Computed values

Formula & Symmetry & Case & Functional & Remark & Result & expt. \\
\hline
zinc-blende CSi & - & - & MACE-MPA-0+D3(BJ) (machine-learned potential) & - & E − E(R3m) -1.77 meV/atom & - \\
CsCl-type InY & - & - & PET-MAD-S 1.6 (machine-learned potential) & without LO-TO splitting & maximum zone-center phonon frequency (no LO-TO splitting) 125 1/cm & - \\
CaMgV2O6 & Cmcm & - & PBE+U & - & average volume per atom 10.9 A^3/atom & - \\
K2PdCl4 & P4/mmm & - & DFT (PBEsol) & - & static dielectric constant ε$_{0}$ 5.2 & - \\
B11 AgTi & P4/nmm, no. 129 & biaxially strained by +1.6% in the (110) plane, cell otherwise fixed & DFT (PBEsol) & - & near-Fermi-level density of states (DOS, window half-width ≈ 0.2 eV) 0.485 states/eV per atom; avg. Fermi velocity v$_{F}$ 3.684 10⁵ m/s; ΔE vs. the undeformed cell 6.055 meV/atom; mean in-plane stress σ$_{∥}$ (positive = tensile) 3.835 GPa & - \\
GaAl3P3As & R3m & +3% uniaxial strain along [0001], other dimensions held & GFN1-xTB (tight binding) & - & ΔE vs. the undeformed cell 7.614 meV/atom; uniaxial stress σ (positive in tension) 3.648 GPa & - \\
monoclinic Pt$_{3}$S$_{2}$Se$_{4}$ & C2/m, no. 12 & 50% unlike-species pairs, C2/m ordering & PET-OMAD-S (machine-learned potential) & doubtful: it includes the strain energy of another functional's geometry & formation energy per atom -0.41 eV atom⁻¹ & - \\
trigonal AlB$_{3}$N$_{2}$Sb$_{2}$ & P3m1, no. 156 & P = 1 GPa & PET-OMat-S (machine-learned potential) & - & average volume per atom 13.7 A^3/atom & - \\
KMnS2 & C2/c & +0.8% uniaxial strain along [100] & DFT (PBE) & - & average volume per atom 25.0 A^3/atom & - \\
MgCdZn2O4 & Pm & - & DFT (PBE) & - & calculated E$_{g}$ (direct) 0.807 eV & - \\
Mn3InC & Pm-3m & spins ferromagnetic & PW91 & - & near-Fermi-level density of states (DOS, window half-width ≈ 0.4 eV) 0.913 states/eV per atom; spin polarisation of the electronic states near the Fermi level -36.36 %; largest local spin magnetic moment μ$_{spin}$ 1.957 Bohr magnetons & - \\
monoclinic Ag$_{2}$Cu$_{3}$InSn$_{2}$ & Pm, no. 6 & - & r2SCAN meta-GGA & - & min. Cu–1NN distance 2.498 Å; longest Cu–neighbour distance in the first coordination sphere 2.927 Å & - \\
tetragonal O$_{6}$PbSn$_{2}$Sr & P4/mmm, no. 123 & - & DFT (PBE) & doubtful & orientationally averaged effective hole mass (harmonic average) 1.374 m_0 & - \\
VZn2Al & P4/mmm & - & DFT-LDA & - & elastic stiffness constant C$_{13}$ 94.90 GPa; elastic stiffness constant C$_{33}$ 247.6 GPa; elastic stiffness constant C$_{44}$ 108.5 GPa; ν$_{H}$ 0.235; longitudinal sound speed in the polycrystalline material 6.398 km/s; polycrystalline shear wave velocity 3.765 km/s & - \\
monoclinic HfN$_{2}$Ti$_{2}$Zr & P2$_{1}$, no. 4 & biaxially strained by -3.6% in the (010) plane, cell otherwise fixed & PET-OMat-S (machine-learned potential) & - & ΔE vs. the undeformed cell 51.23 meV/atom; mean in-plane stress σ$_{∥}$ (positive = tensile) -16.07 GPa & - \\
WS2 & P21/c & -3% uniaxial strain along [001], other dimensions held & GFN1-xTB (tight binding) & - & near-Fermi-level density of states (DOS, window half-width ≈ 0.4 eV) 0.203 states/eV per atom; ΔE vs. the undeformed cell 9.878 meV/atom; uniaxial stress σ (positive in tension) -6.801 GPa & - \\
trigonal F$_{3}$Sc & P$\bar{3}$m1, no. 164 & P = 12 GPa & DFT (PBEsol) & - & lowest ω$_{opt}$(Γ) (< 0 if imaginary) 185.9 1/cm; orientationally averaged electronic relative permittivity ε$_{r}$,∞ 2.885; zero-frequency electronic refractive index (directional average) 1.699; extraordinary minus ordinary refractive index 0.035 & F3Sc (Pm-3m) at ambient pressure: refractive index = 1.401 (at 589 nm, only one index listed) \\
CdZnO2 & P-6m2 & - & MACE-MPA-0 (machine-learned potential) & - & average volume per atom 14.2 A^3/atom & - \\
In4YSc3N8 & P3m1 & - & r2SCAN meta-GGA & - & orientationally averaged effective hole mass (harmonic average) 1.977 m_0 & - \\
tetragonal HfN$_{2}$Zr & P4/mmm, no. 123 & - & DFT (PBEsol) & - & average volume per atom 11.6 A^3/atom & - \\
NiAs-type NiSb & - & +2% [0001] uniaxial strain, lateral dimensions fixed & DFT-LDA & - & lowest ω$_{opt}$(Γ) (< 0 if imaginary) 133.7 1/cm & - \\
trigonal B$_{2}$GaN$_{2}$P & P3m1, no. 156 & P = 16 GPa & DFT (PBEsol) & - & orientationally averaged effective hole mass (harmonic average) 0.368 m_0 & - \\
rhombohedral AsSSb$_{3}$Te$_{5}$ & R3m, no. 160 & - & MACE-MPA-0+D3(BJ) (machine-learned potential) & - & formation energy per atom -0.13 eV atom⁻¹ & - \\
tetragonal Ir$_{2}$O$_{5}$Pb$_{2}$ & P4/mmm, no. 123 & - & MACE-MPA-0 (machine-learned potential) & - & lowest ω$_{opt}$(Γ) (< 0 if imaginary) -195.4 1/cm & - \\